{"compound": "interstitially dissolved Si in the subsurface region of NiAl(110) terminated by Al and Ni", "system": "1.4 Si atoms/nm², lowest-energy site 2.15–4.3 Å below the surface", "method": "rev-vdW-DF2", "remark": "this method missed its lab check on pure metals; metastable, as a structure with a displaced host atom lies over 1 eV lower", "absorption energy (Si taken from solid Si, negative if exothermic) [eV]": 4.17, "energy difference ΔE with respect to Si at the surface adsorption site [eV]": 3.88}
{"compound": "neutral Na atom interacting with a neutral Cr atom in vacuum", "system": "b = 0 trajectory on the lowest electronic state found, as a function of relative translational energy", "method": "scalar-relativistic ωB97M-V", "remark": "not checked against measurements", "internuclear separation at closest approach for E = 1 eV [Å]": 1.936, "internuclear separation at closest approach for E = 3 eV [Å]": 1.713, "internuclear separation at closest approach for E = 10 eV [Å]": 1.413, "internuclear separation at closest approach for E = 30 eV [Å]": 1.151, "internuclear separation at closest approach for E = 100 eV [Å]": 0.864, "internuclear separation at closest approach for E = 300 eV [Å]": 0.609}
{"compound": "SiO2 on strained Si0.75Ge0.25(001) lattice-matched in plane to Si", "system": "O atom (bonded to 2 Si at 1.65 Å with an angle of 150°; 3.8 Å from the defect's centre; 0.2 Å into the Si0.75Ge0.25 from the interface) at interstitial H (charge +1; 3.8 Å into the Si0.75Ge0.25 from the interface) in a stack", "method": "r2SCAN ΔSCF on HSE06 geometries", "remark": "atoms' shifts narrowly missed their lab check; one small model of the interface; the alloy is an ordered stand-in; includes this model's interface dipole", "O 1s CLS vs. mean BE inside defect-free a-SiO2 [eV]": -0.80}
{"compound": "isolated Ru adatom on Ir(111) at an A step (square microfacet)", "method": "RPBE", "remark": "functionals disagree on its spin", "step-foot site energy referenced to the terrace [eV]": -1.306}
{"compound": "gas-phase reaction InCl2(NEtMe) → InCl2 + NEtMe", "method": "ωB97M-V//PBE0-D3(BJ)", "remark": "not checked against measurements", "bond dissociation energy at 298 K (as an enthalpy) [kJ mol⁻¹]": 233.4, "ΔrG (298 K, 1 bar) [kJ mol⁻¹]": 177, "ΔrG (500 K, 1 bar) [kJ mol⁻¹]": 138, "ΔrG (700 K, 1 bar) [kJ mol⁻¹]": 98}
{"compound": "InGaZnO4", "space_group": "P2/m", "system": "interstitial F next to interstitial H, Ga and Zn ordered in rows, charge +1, spin 1/2, about C1 symmetry, nucleus: O with 2 Ga at 1.81 to 2.07 Å and 1 Zn at 2.02 Å, 2.25 Å from the atom with the most spin", "method": "HSE06", "remark": "a lower, rearranged state exists", "Np↑ − Np↓ in the atom's PAW sphere [electrons]": 0.317}
{"compound": "gaseous NbOBr2⁺", "system": "singlet, cation of: dibromooxoniobium", "method": "ωB97X-D3(BJ)", "Hirshfeld charge on Nb [e]": 1.11, "Hirshfeld charge on O [e]": -0.24, "partial charge per Br atom (Hirshfeld) [e]": 0.06}
{"compound": "the gas-phase reaction SiEtCl3 → SiHCl3 + C2H4", "method": "CCSD(T)//PBE0-D3(BJ)", "remark": "not checked against measurements", "ΔH_rxn at 298 K [kJ mol⁻¹]": 142.8}